Computed values

Compound & Space group & System & Functional & Remark & Result \\
\hline
alpha-nickel(II) molybdate & - & V_Ni^{0}, site 4g at 0 0.19 0, Ni-rich & r2SCAN+U & - & defect formation energy 5.4 eV \\
Bi4Ta2O11 & P-1 & Sn_Bi, site 2i at 0.07 0.05 0.32 & r2SCAN with HSE06 band edges & - & transition level above valence band (+1/-1) 1.69 eV; transition level below conduction band (+1/-1) 2.37 eV \\
anhydrous zinc sulfate & Pnma & C_O, site 8d at 0.12 0.07 0.33, in the growth that favours it most & r2SCAN with HSE06 band edges & By its imaginary polar vibration the perfect crystal would distort at 0 K, and these numbers are for the undistorted form & formation energy with Fermi level in mid gap 4.83 eV \\
Rh2CoSn & I4/mmm & (001) surface, ending in 2 Rh over CoSn and, on the other side, ending in CoSn over 2 Rh & r2SCAN meta-GGA & - & mean surface energy 2.10 J/m²; mean tensile surface stress averaged over directions 2.2 N/m \\